Simulation summary

[DFT-r2SCAN] Ti₂Ca₃O₇ (Pbcn): static dielectric constant = 51; vs experiment: Ti2Ca3O7 (Cmc21): static permittivity = 46 (ceramic, microwave frequency)
[DFT-r2SCAN] YMg9 (P-6m2): formation energy = 0.0 eV/atom
[DFT-r2SCAN] BiLi₂SbSe₄ (Imma): r2SCAN λep at a hole doping of 0.1 h⁺/atom = 2.07, ω_log (r2SCAN, 0.1 holes/atom) = 7.1 meV, superconducting critical temperature Tc at a hole doping of 0.1 per atom (anisotropic theory, r2SCAN) = 14.4 K, SC transition temperature (r2SCAN, hole-doped, 0.1 h⁺/atom) = 14.2 K
[r2SCAN+rVV10] Be₂₄Mg₆Se₂₅S₅(102) slab (P-4m2) (remark: may be polar): surface formation energy = 0.8 J/m^2
[DFT-HSE06] Ti₂HfO₆ (Pbcn): static dielectric constant = 40
[DFT-r2SCAN] Ti₆C₅(131) slab (C2/m): surface formation energy = 2.0 J/m^2
[Boltzmann equation in the hybrid HSE06] Ru₂SrO₆ (P-31m): off-diagonal share of the lattice thermal conductivity at 300 K in an HSE06 BTE calculation = 3.11 %, mean phonon Γ/ω (HSE06, 300 K) = 1.2 %
[DFT-r2SCAN] Nb₂LaO₆ (Pnma) (remark: only rough, in a semimetal): ratio of the second-largest to the largest principal plasma energy = 0.24
[r2SCANh] Ga₂₅CdP₂₅S (R3): net spin moment = 0.0 μ_B/atom
[DFT-r2SCAN] SnTi₂HfO₇ (Cm): atomic volume = 13 Å³ per atom
[DFT-r2SCAN] CdGa2SnP4 (P-42m): bulk modulus B = 75 GPa
[DFT-r2SCAN] Ga₃NaN₃H (P3m1), temperature: 300: highest principal lattice thermal conductivity (LTC) at 300 K from an r2SCAN phonon BTE calculation = 47.40 W/m-K, isotope-pure κph at T = 300 K, averaged over directions (BTE, r2SCAN) = 35.70 W/m-K, 4ph scattering rate Γ_4ph normalised by the total rate for heat-carrying modes at 300 K (BTE with r2SCAN force constants) = 9.4 %, r2SCAN BTE mean free path Λ50 at 50% thermal conductivity accumulation at 300 K = 62.7 nm, lattice thermal conductivity along the a axis at 300 K from the Boltzmann transport equation with r2SCAN = 47.40 W/m-K, BTE-calculated b-direction phonon thermal conductivity κph at 300 K in r2SCAN = 47.40 W/m-K
[DD-r2SCANH] CaSO₄ (I4₁/amd): calculated band-gap energy = 10.5 eV
[DFT-r2SCAN] PtNi₉(001) slab (I4/mmm): work function Φ = 4.9 eV
[DFT-r2SCAN] Hf₄BaRb₂Ge₃O₁₆(010) slab (Cm): surface formation energy = 0.9 J/m^2
[Boltzmann transport at a constant relaxation time (r2SCAN's bands fitted to HSE06's, with spin-orbit coupling)] GaZn₂HgCu₃SiTe₈ (P-4), temperature: 600, bands: hse06, doping: 19: Seebeck coefficient at 600 K and a hole concentration of 10¹⁹ cm⁻³ in the constant relaxation time approximation = 347 μV K⁻¹, m*_cond (10¹⁹ holes/cm³, 600 K) = 0.51 m_e, complexity factor at 600 K under 10¹⁹ cm⁻³ hole doping = 1.8, (S²σ)_max for hole doping (CRTA, τ = 10 fs, T = 600 K) = 14.8 μW/(cm K²), maximum p-type power factor along the best axis at 600 K (τ = 10 fs) = 15.4 μW/(cm K²), best-to-worst-axis S²σ ratio at 600 K, at the hole concentration that maximizes the best-axis S²σ = 1.2